DFT results

An In atom (neighbours O at 2.06, 2.06 and 2.17 Å; H at 1.85 and 1.94 Å; nearest metal In at 3.25 Å; 1.75 Å from the defect) at an O vacancy holding two H (charge 0; as two H on metals; the missing O was bonded to 3 In; nearest metals In at 1.8 Å, In at 2.3 Å, In at 2.4 Å, In at 3.1 Å and In at 3.3 Å) in amorphous indium zinc oxide with an atomic In:Zn ratio of 5:1 was studied in r2SCAN meta-GGA (remark: such values missed their lab check, which had only other elements; a learned potential made the glass), where its QCC C_Q for In-115 equals 181 MHz and its electric-field-gradient (EFG) asymmetry η equals 0.59.

Within r2SCAN meta-GGA, an In atom (bonded to 5 O at 2.08 to 2.24 Å) in amorphous In-Zn oxide (In:Zn = 2:1) (defect-free, quenched sample 4) (remark: such values missed their lab check, which had only other elements; a learned potential made the glass) is found to have a QCC C_Q for In-115 of 323 MHz and an electric-field-gradient (EFG) asymmetry η of 0.12.

Within LAK on r²SCAN geometries, an In atom (bonded to 6 O; 3.72 Å from the defect) at interstitial H (charge -1; as H on metal; nearest metals In at 1.7 Å, Zn at 2.2 Å, Ga at 3.0 Å, In at 3.1 Å and In at 3.5 Å) in a-In–Ga–Zn–O with cation ratio In:Ga:Zn = 10:1:1 (remark: such values missed their lab check, which had only other elements; a learned potential made the glass; usually not the lowest form at this charge; includes a lasting rearrangement of the glass) is found to have a QCC C_Q for In-115 of 290 MHz.